Computed values

With r2SCAN+rVV10, we obtain for the reaction O-H* + HfCp2Cl2 → O-Hf(C5H5)Cl2* + CpH (HfCp2Cl2 = dichlorobis(cyclopentadienyl)hafnium) on methylated amorphous SiO2 as a model for SiOCH, with 2.8 Si–CH3 nm⁻² and 1.4 OH nm⁻² (simulation cell cross-section 1.45 nm²) (remark: this method missed its lab check on barriers; a lower path may exist; one patch of a glass that a learned potential made; the slab may have a lower form) an activation barrier relative to the adsorbed state of 1.21 eV and a saddle-point energy relative to the isolated reactants of 0.32 eV. With rev-vdW-DF2//r2SCAN+rVV10, we obtain for the reaction GaCH3* → Ga* + CH3* (decomposition of an adsorbed fragment; the group's CH3 moves to a surface Si atom that is two bonds from its site) bridging the two atoms of one dimer (Si and Si) on otherwise uncovered silicon (001) surface with 2×1 periodicity (periodic surface cell, 2.36 nm²) (remark: r2SCAN+rVV10 missed its lab check on barriers; the surface rearranged as it relaxed) a barrier height with respect to the start of the path of 0.84 eV and a reverse barrier height Eb,rev of 1.93 eV.